Task: estimate the r²SCAN result for WAlSi [I4mm].
Answer: D(EF) 0.47 per eV per atom

Task: estimate the r²SCAN result for Y2Ni4RuGa3 [P-4m2].
Answer: D(EF) 0.59 per eV per atom

Q: What does r²SCAN give for RhPdB [C2/m]?
A: The D(EF) is 0.45 per eV per atom.

Q: What does r²SCAN give for Ca3Ni2Sn4 [C2/m]?
A: The D(EF) is 0.48 per eV per atom.

Q: What does r²SCAN give for Fe2IrPt [P4/mmm]?
A: The D(EF) is 0.52 per eV per atom.

Task: estimate the r²SCAN result for Zr3NiN [Cmcm].
Answer: D(EF) 0.47 per eV per atom

Task: estimate the r²SCAN result for LaZnIn2 [Cmcm].
Answer: D(EF) 0.33 per eV per atom

Q: What does r²SCAN give for ScMo3 [Immm]?
A: The D(EF) is 0.95 per eV per atom.

Q: What does r²SCAN give for ScRhAgAu [Pmmm]?
A: The D(EF) is 0.13 per eV per atom.

Q: What does r²SCAN give for WNi4Pd3 [I4/mmm]?
A: The D(EF) is 0.67 per eV per atom.

Q: What does r²SCAN give for Mg2GaAs [R-3m]?
A: The D(EF) is 0.25 per eV per atom.

Q: What does r2SCAN+rVV10 give for Y5IrTe4 [I4/mmm]?
A: The D(EF) is 0.51 per eV per atom.

Q: What does r²SCAN give for HfZrAuC [R3m]?
A: The D(EF) is 0.46 per eV per atom.

Task: estimate the r²SCAN result for CaLaAg2 [P4/mmm].
Answer: D(EF) 0.83 per eV per atom

Q: What does r²SCAN give for NiPd12Pt3 [P4/mmm]?
A: The D(EF) is 1.30 per eV per atom.

Task: estimate the r²SCAN result for Zr3Rh2Cu [Cmmm].
Answer: D(EF) 0.73 per eV per atom